EAM (force field) predicts that CoFe [Amm2] (-1.5% uniaxial strain along [001], other dimensions held) has an energy relative to the unstrained cell of 2.695 meV/atom and a uniaxial stress, positive in tension of -5.142 GPa.
DFT-PBEsol predicts that WSnNa₆O₈ [No. 3] (+2.4% biaxial (001) strain at constant perpendicular cell length) has an energy relative to the unstrained cell of 7.798 meV/atom and a mean in-plane stress, positive in tension of 3.978 GPa.
DFT-PBEsol gives SnMg₄GeSi₂O₁₂ [No. 1] (+2% biaxial (100) strain at constant perpendicular cell length) an energy relative to the unstrained cell of 5.416 meV/atom and a mean in-plane stress, positive in tension of 3.801 GPa.
DFT-r2SCAN predicts that hexagonal-diamond Ge [No. 194] (biaxial ε∥ = +1.5%, (0001) plane) has an energy relative to the unstrained cell of 5.615 meV/atom and a mean in-plane stress, positive in tension of 2.498 GPa.
MACE-MPA-0 (machine-learned potential) gives GaInP₂ [No. 31] (-2.25% biaxial (001) strain at constant perpendicular cell length) an energy relative to the unstrained cell of 12.57 meV/atom and a mean in-plane stress, positive in tension of -3.932 GPa.
PET-MAD-S 1.6 (machine-learned potential) gives InScO₃ [No. 161] (biaxial ε∥ = +2.4%, (0001) plane) an energy relative to the unstrained cell of 14.83 meV/atom and a mean in-plane stress, positive in tension of 7.935 GPa.
DFT-PBE predicts that bütschliite CaK₂C₂O₆ (biaxial ε∥ = -0.5%, (0001) plane) has an energy relative to the unstrained cell of 0.362 meV/atom and a mean in-plane stress, positive in tension of -0.600 GPa.
PET-OMAD-S (machine-learned potential) gives Ni₂FeTi₂Zr [No. 11] (biaxial ε∥ = -1%, (001) plane) an energy relative to the unstrained cell of 1.964 meV/atom and a mean in-plane stress, positive in tension of -2.229 GPa.
PET-OMat-S (machine-learned potential) gives TiAl2 [Cmmm] (+2.25% uniaxial strain along [001], other dimensions held) an energy relative to the unstrained cell of 4.448 meV/atom and a uniaxial stress, positive in tension of 3.841 GPa.
PET-OMat-S (machine-learned potential) gives WCoP [No. 62] (biaxial ε∥ = -2.4%, (001) plane) an energy relative to the unstrained cell of 18.66 meV/atom and a mean in-plane stress, positive in tension of -10.57 GPa.
DFT-PBEsol gives Sn₈PtPd [No. 21] (+3% [100] uniaxial strain, lateral dimensions fixed) an energy relative to the unstrained cell of 7.540 meV/atom and a uniaxial stress, positive in tension of 3.383 GPa.
vdW-DF-cx gives ZnCdSe₂ [No. 160] (biaxial ε∥ = -1%, (0001) plane) an energy relative to the unstrained cell of 1.361 meV/atom and a mean in-plane stress, positive in tension of -0.923 GPa.